crystal	symmetry	system	theory	result
Heusler AlHfPd2	-	-	r2SCAN	magnetic moment 0.00 μ_B/atom
orthorhombic W-Rh compound WRh2	Pnma, #62	-	r2SCAN	crystal density 15.10 g/cm3; energy relative to competing phases -16 meV atom⁻¹; cohesive energy 6.55 eV atom⁻¹; N(EF) 0.49 per eV per atom
(1 0 0)-oriented tetragonal Ag-Au compound AgAu8 surface	I4/mmm, #139	-	r2SCAN	electron work function 4.80 eV
orthorhombic potassium manganese fluoride (K2Mn3F8)	Cmmm, #65	(1 1 0) slab	r2SCAN+U	surface energy per unit area 0.46 J/m²